First-principles data

Within ωB97M-V//ωB97X-D3(BJ), the gas-phase dissociation 2-C5F8⁻ → C2F5⁻ + CF3CC (parent molecule: octafluoro-2-pentyne) (remark: not checked against measurements) is found to have a dissociation energy at 0 K of 4.48 eV.
Within ωB97M-V//ωB97X-D3(BJ), the gas-phase dissociation MoOCl(OEt)⁻ → MoO(OEt) + Cl⁻ (remark: not checked against measurements) is found to have a dissociation energy at 0 K of 2.36 eV.
the gas-phase dissociation WCl2(OH)⁺ → WCl2 + OH⁺ was studied in ωB97M-V//ωB97X-D3(BJ) (remark: not checked against measurements; a ground state's spin is unsure), where its dissociation energy at 0 K equals 10.13 eV.
the gas-phase dissociation AlF3(C2H4)⁻ (rearranged) → AlF2(C2H4)⁻ + F was studied in ωB97M-V//ωB97X-D3(BJ) (remark: not checked against measurements), where its dissociation energy at 0 K equals 5.76 eV.
the gas-phase dissociation Mo(EtCp)(CO)2⁻ → Mo(CO)2 + EtCp⁻ was studied in ωB97M-V//ωB97X-D3(BJ) (remark: not checked against measurements; a ground state's spin is unsure), where its dissociation energy at 0 K equals 4.28 eV.
the gas-phase dissociation YMeCl2⁻ → YMeCl⁻ + Cl was studied in ωB97M-V//ωB97X-D3(BJ) (remark: not checked against measurements), where its dissociation energy at 0 K equals 5.35 eV.
Within ωB97M-V//ωB97X-D3(BJ), the O⁻ + SeO(OH)₂ dissociation channel of isolated SeO₂(OH)₂⁻ (remark: not checked against measurements) is found to have a dissociation energy at 0 K of 2.69 eV.
Within ωB97M-V//ωB97X-D3(BJ), the O⁻ + LaCl dissociation channel of isolated LaOCl⁻ (remark: not checked against measurements; a ground state's spin is unsure; spin-contaminated) is found to have a dissociation energy at 0 K of 7.02 eV.